## C (space group Fd-3m, no. 227), Ga_C at the (111) CTB, q = 0, impurity together with the carrier it contributes, as at high dopant concentration
r2SCAN results
Bader charge of Ga (on the site nearest the fault plane): 1.33 e
distance from Ga to its nearest atom (on the site nearest the fault plane): 1.779 Å
Bader charge of Ga (far from the fault): 1.34 e
distance from Ga to its nearest atom (far from the fault): 1.778 Å
relaxation volume (far from the fault): 10.8 Å³

## ZnTe (space group F-43m, no. 216), Ga_Zn at the (111) CTB, rotation twin, q = +1
r2SCAN results
Bader charge of Ga (on the site nearest the fault plane): 0.73 e
distance from Ga to its nearest atom (on the site nearest the fault plane): 2.655 Å
Bader charge of Ga (far from the fault): 0.73 e
distance from Ga to its nearest atom (far from the fault): 2.652 Å

## added Ga atom in a-SiBCN (8% H), q = +1 e, averaged over the simulation cells
r2SCAN results
remark: the glass is a bond-switching model
Bader charge of Ga (at the transition state of migration): 0.79 e
net spin moment (at the transition state of migration): 0 μB
distance from Ga to its nearest atom (at the transition state of migration): 2.27 Å
strain energy of the glass (at the transition state of migration): 1.79 eV

## Ru (space group P6$_3$/mmc, no. 194), gallium on the ruthenium sublattice at the γ$_{us}$ configuration for (0001) slip by 1/3[1-100]
r2SCAN results
Bader charge of Ga (on the site nearest the fault plane): 0.39 e
distance from Ga to its nearest atom (on the site nearest the fault plane): 2.631 Å
Bader charge of Ga (far from the fault): 0.44 e
distance from Ga to its nearest atom (far from the fault): 2.669 Å
relaxation volume (far from the fault): 0.8 Å³